Crystal, Space group, Case, Functional, ΔE_f [eV]
PbSiGe2, #115, "neutral Ge monovacancy, 32-atom host supercell, chemical potentials taken from the elemental phases", DFT-PBEsol, 1.1